First-principles data

r2SCAN run on amorphous In-Ga-Zn oxide (In:Ga:Zn = 2:1:1), In atom (with a share of the trapped electrons; neighbours O at 2.15, 2.19, 2.23, 2.36 and 2.64 Å; nearest metal In at 3.07 Å; 3.87 Å from the defect) at interstitial H (charge -1; as a hydroxyl; nearest metals Ga at 2.5 Å, Ga at 2.6 Å, In at 2.8 Å, Ga at 3.1 Å and Ga at 3.1 Å) (remark: such values missed their lab check, which had only other elements; a learned potential made the glass; it may ionize in a larger cell; metals trap two of the electrons, and in HSE06 such forms are almost never as stable as charge +1; includes a lasting rearrangement of the glass; the sign means little, as η is near 1) finished: ¹¹⁵In quadrupolar coupling constant C_Q = 207 MHz, quadrupole asymmetry parameter η = 0.90
ωB97X-D3(BJ) run on gaseous Al(Me-amd)⁺, doublet, cation of: (N,N'-dimethylacetamidinato)aluminium finished: q_Hirshfeld(Al) = 0.72 e, Hirshfeld charge on the N,N'-dimethylacetamidinato ligand = 0.28 e, Hirshfeld atomic spin population of aluminum = 0.82, Hirshfeld spin population on the N,N'-dimethylacetamidinato ligand = 0.17
TASK on r2SCAN geometries run on AlN (F-43m), twin lamella with a thickness of 3d (d = interplanar spacing) on (111), both faces combined, in a supercell with a 53 Å repeat (remark: not checked against measurements) finished: computed band gap reduction = 0.161 eV, valence band edge shift with respect to the perfect crystal = 0.144 eV, conduction band minimum relative to that of the pristine bulk = -0.017 eV
rev-vdW-DF2 run on adsorbed Mo(CH2CCH2) on Mo(111) (remark: this method missed its lab check) finished: formation energy with Mo(s), CH4(g) and H2(g) as reference states = 2.03 eV
ωB97M-V//ωB97X-D3(BJ) run on the gas-phase dissociative electron attachment e⁻ + CrOCl3 → CrOCl2⁻ + Cl (remark: not checked against measurements; unsure, as CCSD(T) disagrees) finished: 0 K thermochemical limit for the reaction = -1.08 eV
r2SCAN+rVV10//rev-vdW-DF2 run on the reaction CH3CC* → CH3C* + C* on Rh(111) (remark: the same calculation in rev-vdW-DF2 missed its lab check; the slab's lower magnetic state isn't used) finished: activation barrier relative to the adsorbed reactant = 0.67 eV
r2SCAN+rVV10 run on one Y atom on free-standing monolayer 1H-MoS2 with one Mo vacancy, where it lands, in a periodic sheet of 80 atoms finished: E_HOMO vs. vacuum level on the side with the atom = -4.66 eV, E_LUMO − E_vac (atom side) = -4.29 eV
RPBE//rev-vdW-DF2 run on TaNI3(ads) on nitrogen-terminated ε-TaN(10-11) (remark: the same calculation in rev-vdW-DF2 missed its lab check; some starts fell apart, so it may be short-lived) finished: formation energy referenced to solid Ta and gas-phase HI, NH3 and H2 = -5.58 eV
HSE06 on r2SCAN geometries run on amorphous In-Ga-Zn oxide (In:Ga:Zn = 5:1:3), O atom (bonded to 2 In and 2 Zn; to 3 In and 1 Zn without the defect; 2.61 Å from the defect) at an O vacancy (charge +2; the missing O was bonded to 3 In and 1 Zn; nearest metals Zn at 2.1 Å, In at 2.5 Å, In at 2.8 Å, In at 2.9 Å and Zn at 3.2 Å) (remark: such values missed their lab check; a learned potential made the glass; includes a lasting rearrangement of the glass) finished: C_Q(¹⁷O) = 2.52 MHz
HSE06 run on bixbyite In2O3 (Ia-3), rhodium replacing indium, 8a site, CN = 6 (O), d_avg = 2.18 Å finished: shortest Rh–O bond length, q = +4 = 1.87 Å, off-center distance of the Rh dopant, charge state +4 = 0.00 Å, shortest Rh–O bond length, q = +2 = 1.88 Å, off-center distance of the Rh dopant, charge state +2 = 0.00 Å, shortest Rh–O bond length, q = +1 = 1.99 Å, off-center distance of the Rh dopant, charge state +1 = 0.00 Å
rev-vdW-DF2//r2SCAN+rVV10 run on bare Ru(0001), H2 adsorbed on a full inhibitor layer of butylphosphonic acid (bound by BuPO3H2 → PC4H10O3* + ½ H2; 5.7 per nm²), 1.57 nm² cell (remark: r2SCAN+rVV10 missed its lab check on layers' densities and losses; includes a rearrangement of the surface) finished: adsorption energy of the intact molecule, negative when bound = -0.24 eV
r2SCAN+rVV10 run on a-SiO2 slab with 4.1 surface OH per nm², reaction O-[C3H9Si]* + Ru(EtCp)2 → O-Ru(EtCp)* + [C3H9Si]EtCp (Ru(EtCp)2 = bis(ethylcyclopentadienyl)ruthenium) at a full inhibitor layer of (dimethylamino)trimethylsilane (bound by SiMe3(NMe2) + H* → SiC3H9* + C2H7N; 2.8 per nm²), less one molecule per cell,, lateral cell area: 1.45 nm² (remark: not checked against measurements; a higher saddle may lie on the way; from a constrained structure, not a true saddle; one patch of a glass that a learned potential made; the slab has a lower form) finished: ETS − E(separated reactants) = 3.09 eV, activation energy from the adsorbed state = 3.85 eV